Formula & System & Method & Remark & Result \\
\hline
tetragonal SnO$_{2}$(100) grown on orthorhombic RuP$_{2}$(010) & - & r2SCAN+rVV10 & - & work of separation 1.78 J/m²; shortest distance across 1.56 Å; interface dipole 1.17 eV \\
cubic InSb(110) grown on TiO$_{2}$(110) [P4$_{2}$/mnm] & - & r2SCAN+rVV10 & - & work of separation 0.67 J/m²; shortest distance across 2.27 Å; interface dipole -0.57 eV \\
MgO gate dielectric on GaN & - & r²SCAN & a learned potential made the glass & insulator density 2.906 g/cm³; insulator's optical permittivity 2.899 \\
Si→C substitution at the NiSi(100)/Si(111) junction interface & 1.3×10¹⁴ atoms/cm² & HSE & another sort of site lies lower; an idealized interface; the same calculation in r2SCAN failed its lab check & electron barrier 0.55 eV; hole barrier 0.60 eV \\
tetragonal ZrSiO$_{4}$(100) grown on tetragonal Bi$_{2}$O$_{2}$Se(101) & - & r2SCAN+rVV10 & - & work of separation 0.33 J/m²; shortest distance across 2.72 Å; interface dipole -0.01 eV \\
HfO$_{2}$ covered by AlTi & - & r²SCAN & a learned potential made the glass & work function of the parted electrode 3.808 eV; unrelaxed work of separation 2.503 J/m² \\
orthorhombic YFeO$_{3}$(001) grown on tetragonal Si$_{3}$Ge(112) [diamond structure (110)] & - & r2SCAN+rVV10 & - & work of separation 2.06 J/m²; shortest distance across 1.73 Å; interface dipole -1.36 eV \\
Si$_{0.57}$Hf$_{0.43}$O$_{1.26}$N$_{0.49}$ gate dielectric on Si(001) & - & r2SCAN with hybrid band edges & a learned potential made the glass; this method failed its lab check & hole barrier 2.72 eV; photoemission threshold 3.05 eV \\
cubic TmTl(110) grown on orthorhombic La$_{4}$O$_{4}$Se$_{3}$(110) & - & r2SCAN+rVV10 & - & shortest distance across 2.02 Å; interface dipole 0.03 eV \\
cubic ScN(100) on top of tetragonal ScVO$_{4}$(110) & - & r2SCAN+rVV10 with HSE06 band edges & - & valence offset (film less substrate) 3.73 eV; conduction offset (film less substrate) 0.52 eV \\
Ba(110)/Al-terminated V$_{2}$AlC(0001) & - & r2SCAN+rVV10 & - & work of separation 1.48 J/m²; work of adhesion (at most twice the metal's surface energy) 0.80 J/m²; contact angle 0 degrees; spacing 2.87 Å \\
diamond(001) covered by PtSi & - & r²SCAN & - & interface energy 3.88 J/m² \\
orthorhombic SrRuO$_{3}$(010) grown on cubic ZnSe(100) & - & r2SCAN+rVV10 & - & shortest distance across 1.90 Å; interface dipole 0.58 eV \\
Al$_{2}$O$_{3}$ gate dielectric on InAs & - & dielectric-dependent PBE0 & a learned potential made the glass; this method failed its lab check & calculated insulator gap 7.250 eV \\
monolayer MoTe2 on CoSi2(111) & - & r2SCAN+rVV10 & - & unrelaxed work of separation 0.405 J/m²; spacing 3.212 Å; work function of the contact 5.283 eV; change of vacuum level on adding the sheet -0.451 eV \\
tetragonal LaOF(100) grown on ML WSe$_{2}$ & - & r2SCAN+rVV10 & this method missed its lab check & static permittivity of the film's bulk crystal along the normal 14.9; electronic permittivity of the film's bulk crystal along the normal 3.55 \\
cubic LaZn(110) deposited on tetragonal FeGa$_{3}$(101) & - & r2SCAN+rVV10 with HSE06 band edges & this method failed a lab check: a barrier's change between two metals on one substrate & electron barrier 0.44 eV; hole barrier 0.48 eV \\
Im-3m W(110) on P-4m2 AlInAs2(001) [zincblende (100)] & - & r2SCAN+rVV10 & - & shortest distance across 2.51 Å; interface dipole 0.90 eV \\
Hf(0001)/ThO$_{2}$(111) & - & r2SCAN+rVV10 & this method failed a lab check: a work of adhesion's change between two substrates & work of separation 1.56 J/m²; work of adhesion (at most twice the metal's surface energy) 1.56 J/m²; contact angle 106 degrees \\
NiSi2 on BAs(001) & - & r²SCAN & - & interface energy 1.03 J/m² \\
BiITe on In2Se3-oct & - & r2SCAN+rVV10 with HSE06 band edges & this method failed a lab check: barrier for holes & hole barrier from the lower sheet into the upper -0.989 eV \\
P42/mnm MgF2(110) on 4H SiC(10-10) & - & r2SCAN+rVV10 with HSE06 band edges & - & valence offset (film less substrate) -5.57 eV; conduction offset (film less substrate) 0.92 eV \\
Al$_{2}$O$_{3}$ covered by crystalline NbZrC$_{2}$ & - & r²SCAN & a learned potential made the glass & work function of the parted electrode 3.366 eV; unrelaxed work of separation 1.312 J/m² \\
aluminum containing dissolved platinum at 500 kelvin & - & r²SCAN & - & free energy of segregation to grain boundaries -0.591 eV; segregation energy at the deepest site -0.788 eV; volume added per dissolved atom -4.757 Å³ \\
P42/mbc PdSe(100) on R-3m GaGeTe(0001) & - & r2SCAN+rVV10 with HSE06 band edges & - & valence offset (film less substrate) -0.43 eV; conduction offset (film less substrate) -0.32 eV \\
hexagonal TaB$_{2}$(10-11) grown on cubic CsAu(110) & - & r2SCAN+rVV10 & - & shortest distance across 2.48 Å; interface dipole 1.98 eV \\
trigonal PtTe$_{2}$(0001) grown on tetragonal AlInAs$_{2}$(100) [zincblende (110)] & - & r2SCAN+rVV10 & - & shortest distance across 2.73 Å; interface dipole -0.13 eV \\
Os(0001)/polar orthorhombic hafnia-structured ZrO$_{2}$(210) & - & r2SCAN+rVV10 & this method failed a lab check: a work of adhesion's change between two substrates & work of separation 1.53 J/m²; work of adhesion (at most twice the metal's surface energy) 1.53 J/m²; contact angle 125 degrees \\
monoclinic TiS$_{3}$(001) grown on rhombohedral Ga$_{7}$Te$_{10}$(01-12) & - & r2SCAN+rVV10 & - & work of separation 0.33 J/m²; shortest distance across 2.40 Å; interface dipole 0.74 eV \\
InAs/Ga$_{0.8125}$Al$_{0.1875}$Sb heterostructure (substrate: InAs(001)) & - & HSE06 with spin–orbit coupling & - & electron barrier from the first layer into the second 1.034 eV; hole barrier from the first layer into the second -0.524 eV; calculated first layer's gap 0.300 eV; calculated second layer's gap 0.810 eV \\
hexagonal Cd(10-11) grown on orthorhombic PbZrO$_{3}$(001) & - & r2SCAN+rVV10 & - & shortest distance across 2.38 Å; interface dipole 0.99 eV \\
Si→N substitution at the NiSi(101)/Si(111) junction interface & 1.95×10¹⁴ atoms/cm² & r²SCAN & another sort of site lies lower; an idealized interface; this method failed its lab check & segregation energy (from the interior of Si) -2.33 eV; segregation energy (from the interior of NiSi) -3.96 eV; partition energy (inside NiSi less inside Si) 1.63 eV; shift of the electron barrier (doped less clean) 0.23 eV \\